{"formula": "cassiterite (SnO₂)", "case": "Al_Sn–Zn_Sn, most favourable atomic arrangement for each defect charge", "xc": "DD-r2SCAN", "remark": "the pair may not be bound; not checked against measurements", "relaxation volume in charge state -3 with the Fermi level at the valence band maximum [Å³]": -3.6, "relaxation volume for q = -3, EF at the CBM [Å³]": -29.5, "biaxial strain coefficient of the formation energy ((001) plane, tensile strain positive) in charge state -3, Fermi energy at the valence-band maximum [meV/%]": 10, "linear coefficient of E_f(ε) for uniaxial stress in the [100] direction, ε > 0 in tension, charge state -3, εF at the VBM [meV/%]": 2}
{"formula": "GaAs", "case": "Moᵢ defect, in the lowest-energy configuration along its migration path", "xc": "DFT (r2SCAN)", "remark": "this method missed its lab check", "relaxation volume in charge state 0 [Å³]": 7.9}
{"formula": "4H-SiC", "sg": "P6₃mc", "case": "Ga_Si–O_C, most favourable atomic arrangement for each defect charge", "xc": "hybrid DFT (HSE06)", "remark": "not checked against measurements", "relaxation volume in charge state +1 with the Fermi level at the valence band maximum [Å³]": 2.4, "relaxation volume for q = +1, EF at the CBM [Å³]": 2.7, "biaxial strain coefficient of the formation energy ((001) plane, tensile strain positive) in charge state +1, Fermi energy at the valence-band maximum [meV/%]": -88, "linear coefficient of E_f(ε) for uniaxial stress in the [100] direction, ε > 0 in tension, charge state +1, εF at the VBM [meV/%]": -35}
{"formula": "alpha-Al₂O₃", "case": "Hf_Al–Si_Al, most favourable atomic arrangement for each defect charge", "xc": "DD-r2SCAN", "remark": "not checked against measurements", "relaxation volume in charge state 0 [Å³]": 16.5, "slope of the defect formation energy versus biaxial strain in the (001) plane (tensile positive) for charge state 0 [meV/%]": -504, "formation energy change per unit tensile strain under [100] uniaxial stress, defect charge 0 [meV/%]": -178}